According to rigid-ion Morse (force field), lithium niobate-type MgTiO3 ((0001)-plane biaxial strain: -1%) has a total energy per atom referenced to zero strain of 2.549 meV atom⁻¹ and a mean in-plane normal stress in the tension-positive convention of -3.991 GPa.
At the r2SCAN level, InGa3AlSb5 (space group #8) (uniaxial strain ∥ [1-100]: +3%, transverse dimensions constant) shows a total energy per atom referenced to zero strain of 7.579 meV atom⁻¹ and a uniaxial normal stress (compression negative) of 2.676 GPa.
At the SevenNet-l3i5 (machine-learned potential) level, rock-salt CdO ((001)-plane biaxial strain: +0.8%) shows a total energy per atom referenced to zero strain of 0.872 meV atom⁻¹ and a mean in-plane normal stress in the tension-positive convention of 1.248 GPa.
At the SevenNet-l3i5 (machine-learned potential) level, TiMo4 (space group #12) ((010)-plane biaxial strain: +1%) shows a total energy per atom referenced to zero strain of 1.965 meV atom⁻¹ and a mean in-plane normal stress in the tension-positive convention of 1.975 GPa.
At the r2SCAN level, Zr2PdMn3Al2 (space group P3m1) (+1.6% biaxial strain in the (10-10) plane) (remark: doubtful) shows a total energy per atom referenced to zero strain of 5.266 meV atom⁻¹ and a mean in-plane normal stress in the tension-positive convention of 3.028 GPa.
At the EAM (force field) level, Co5Al (space group #189) (ε_biax = +2% in the (0001) plane, all other strains zero) shows a total energy per atom referenced to zero strain of 10.62 meV atom⁻¹ and a mean in-plane normal stress in the tension-positive convention of 7.410 GPa.
According to MACE-MPA-0+D3(BJ) (machine-learned potential), Sn4GeS4Se6 (space group #156) (uniaxial strain ∥ [0001]: +3.6%) has a total energy per atom referenced to zero strain of 2.973 meV atom⁻¹ and a uniaxial normal stress (compression negative) of 1.111 GPa.
At the MACE-MPA-0 (machine-learned potential) level, VAu4 (space group #12) ((100)-plane biaxial strain: +2%) shows a total energy per atom referenced to zero strain of 5.569 meV atom⁻¹ and a mean in-plane normal stress in the tension-positive convention of 2.459 GPa.
At the PBEsol level, In6AsP5 (space group #157) (under +1.5% shear between [11-20] and [1-100]) shows a total energy per atom referenced to zero strain of 0.559 meV atom⁻¹ and a τ of 0.463 GPa.
According to SevenNet-l3i5 (machine-learned potential), Mg2Pd6B (space group #225) (uniaxial strain ∥ [110]: -1.5%) has a total energy per atom referenced to zero strain of 1.016 meV atom⁻¹ and a uniaxial normal stress (compression negative) of -1.482 GPa.
According to PBEsol, CdHg4Se3STe (space group #20) (ε_biax = +2% in the (010) plane, all other strains zero) has a total energy per atom referenced to zero strain of 7.428 meV atom⁻¹ and a mean in-plane normal stress in the tension-positive convention of 1.961 GPa.
According to PET-OMAD-S (machine-learned potential), AgBi2S3Cl (space group P21/m) (+2% biaxial strain in the (001) plane, other dimensions held) has a total energy per atom referenced to zero strain of 6.030 meV atom⁻¹ and a mean in-plane normal stress in the tension-positive convention of 2.018 GPa.
At the MACE-MPA-0 (machine-learned potential) level, WRhNi2 (space group #139) ((100)-plane biaxial strain: -0.5%) shows a total energy per atom referenced to zero strain of 0.729 meV atom⁻¹ and a mean in-plane normal stress in the tension-positive convention of -1.827 GPa.
At the PET-MAD-S 1.6 (machine-learned potential) level, Au2Pb3 (space group #194) ((0001)-plane biaxial strain: -0.5%) shows a total energy per atom referenced to zero strain of 0.268 meV atom⁻¹ and a mean in-plane normal stress in the tension-positive convention of -0.316 GPa.
At the PET-MAD-S 1.6 (machine-learned potential) level, MoCr5AlGa (space group #25) ((001)-plane biaxial strain: -2.4%) shows a total energy per atom referenced to zero strain of 20.50 meV atom⁻¹ and a mean in-plane normal stress in the tension-positive convention of -11.60 GPa.
At the MACE-MPA-0 (machine-learned potential) level, VPd3 (space group Pm-3m) (-0.5% biaxial strain in the (001) plane) shows a total energy per atom referenced to zero strain of 0.619 meV atom⁻¹ and a mean in-plane normal stress in the tension-positive convention of -1.343 GPa.
According to Stillinger-Weber (force field), zinc-blende ZnSe (space group F-43m) (+2.4% shear strain between [110] and [001]) has a total energy per atom referenced to zero strain of 1.242 meV atom⁻¹ and a τ of 0.732 GPa.
According to MEAM (force field), Ni3Ti-type TiPt3 ((0001)-plane biaxial strain: -1%) has a total energy per atom referenced to zero strain of 3.934 meV atom⁻¹ and a mean in-plane normal stress in the tension-positive convention of -4.185 GPa.
At the PBEsol level, Sr2RuFeO6 (space group #12) (uniaxial strain ∥ [100]: +0.5%) (remark: doubtful) shows a total energy per atom referenced to zero strain of 0.235 meV atom⁻¹ and a uniaxial normal stress (compression negative) of 0.964 GPa.
At the r2SCAN+rVV10 level, SnPbSeTe (space group #129) ((001)-plane biaxial strain: -0.75%) shows a total energy per atom referenced to zero strain of 1.554 meV atom⁻¹ and a mean in-plane normal stress in the tension-positive convention of -1.083 GPa.
According to HSE06, antiperovskite Ti3InN (uniaxial strain ∥ [001]: -2.4%) has a total energy per atom referenced to zero strain of -7.551 meV atom⁻¹ and a uniaxial normal stress (compression negative) of 1.724 GPa.
According to r2SCAN, Mg2YSbO6 (space group #146) (under +2.4% shear between [0001] and [1-100]) has a total energy per atom referenced to zero strain of 1.853 meV atom⁻¹ and a τ of 2.094 GPa.
According to PET-OMat-S (machine-learned potential), HFeOSe (space group #6) ((010)-plane biaxial strain: -1%) (remark: doubtful: it relaxed to a cell whose proportions differ from the given one's by over 8%) has a total energy per atom referenced to zero strain of 0.441 meV atom⁻¹ and a mean in-plane normal stress in the tension-positive convention of -0.476 GPa.
According to TM, Si-III (uniaxial strain ∥ [110]: +3%) has a total energy per atom referenced to zero strain of 7.855 meV atom⁻¹ and a uniaxial normal stress (compression negative) of 4.682 GPa.